DFT results

At the DFT-PBE level, MoSeTe (Pmn21, No. 31) shows a volume of 22 Å³/atom. According to DFT-PBE, a nanosheet of LiBiCl4 (+0.75% biaxial strain in its plane) has an energy relative to the unstrained cell of 0.363 meV/atom and a mean in-plane stress, positive in tension of 0.167 N/m. At the DFT (LDA) level, Ni3Au (Pm-3m, No. 221) shows a volume of 12 Å³/atom. At the DFT (LDA) level, Re2MoO9 (P4/mmm, No. 123) (+3% biaxial strain in the (110) plane) shows a density of states within about 0.4 eV of the Fermi level of 0.178 states/eV per atom, an energy relative to the unstrained cell of 30.54 meV/atom and a mean in-plane stress, positive in tension of 12.09 GPa. According to r2SCAN+rVV10, orthorhombic SiSe2 (Ibam) (+0.5% biaxial strain in the (100) plane) has a hole mass (harmonic mean over directions) of 1.286 m_e. According to DFT-PBEsol, ScHf2TaO8 (I-4, No. 82) (+2% biaxial strain in the (001) plane) has an energy relative to the unstrained cell of 12.39 meV/atom and a mean in-plane stress, positive in tension of 9.248 GPa. At the DFT-PBE level, CsNaI2 (P-3m1) shows an elastic constant C13 of 7.19 GPa, an elastic constant C33 of 24.31 GPa, an elastic constant C44 of 6.54 GPa, a Poisson's ratio (Hill average) of 0.303, a longitudinal speed of sound in a polycrystal of 2.183 km/s and a transverse speed of sound in a polycrystal of 1.160 km/s. According to SevenNet-0 (machine-learned potential), In4GaAs2Sb3 (I-4m2, No. 119) has a bulk modulus of 40 GPa. At the PBE+U level, CsNa2NiF5 (P4/mbm) shows a calculated gap between filled and empty bands at the mesh's k-points, which can be wider than the band gap (0 if under 0.1 eV) of 2.89 eV. According to SevenNet-0+D3(BJ) (machine-learned potential), MgZnAs2O7 (C2/m, No. 12) (C2 order with 67% unlike pairs) has a highest zone-centre vibration of the computed cell of 900.1 cm⁻¹. At the DFT-PBE level, Na2BiSbO6 (R3, No. 146) (+2% biaxial strain in the (0001) plane, other dimensions held) (remark: doubtful) shows a hole mass (harmonic mean over directions) of 5.715 m_e and an energy relative to the unstrained cell of 7.754 meV/atom. At the DFT-PBE level, FeRh2Pd (P4mm, No. 99) shows a density of 10.92 g/cm³, a mean distance to the nearest neighbour of 2.655 Å, a lattice constant a of 2.718 Å, a lattice constant c of 7.579 Å and a mean distance from the Rh site to its 12 nearest neighbours of 2.711 Å.